Calculated properties

Compound; Space group; Case; Functional; Phonon frequency below which 50% of the heat is carried for a grain size of 100 nm [1/cm]; Phonon frequency below which 90% of the heat is carried for a grain size of 100 nm [1/cm]
β-tellurium monoiodide; #12; at 600 K; r²SCAN+rVV10; 34; 127
RbTbSe2; #166; at 300 K; r²SCAN+rVV10; 58; 130
NaYSiO4; Pnma; at 600 K; r2SCAN; 85; 278
La2Hf2O5S2; #139; at 600 K; r2SCAN; 75; 310
CaMg5Se6; #12; at 300 K; r2SCAN; 80; 142
LaTeF; P63/mmc; at 600 K; r2SCAN; 69; 119
Mg2CdO3; P-3m1; at 600 K; r2SCAN; 149; 364
KV(SO4)2; R-3; at 300 K; r²SCAN+U; 86; 337
AlGeTe3; #162; at 300 K; r²SCAN+rVV10; 43; 81
InAlO3; #62; at 300 K; r2SCAN; 89; 399
BaSrF2; R-3m; at 300 K; r2SCAN; 56; 96
antiperovskite Ca3BiN; -; at 300 K; r2SCAN; 118; 306
ZnIr2S4; #227; at 600 K; r2SCAN; 73; 141
SrLa2Ta2N6; #139; at 300 K; r2SCAN; 96; 407
Na2Si2S5; #63; at 300 K; r2SCAN; 31; 150
EuZrS3; Pnma; at 300 K; r2SCAN; 67; 193